Hf(MeCp)2Me(OMe) adsorbed on amorphous SiO2 with 4.1 OH per nm², adsorbed without dissociation, 0.69/nm²
functional: r²SCAN+rVV10
remark: one small patch, and a learned potential made the glass; the surface is metastable, as it has a lower form
net atoms-in-molecules (Bader) charge on the adsorbate: 0.10 e
vacuum-level change caused by the adsorbate: -0.42 eV

CH4 on clean hexagonal La2O3(0001), adsorbed without dissociation, 0.83/nm²
functional: r²SCAN+rVV10
net atoms-in-molecules (Bader) charge on the adsorbate: -0.01 e
vacuum-level change caused by the adsorbate: -0.08 eV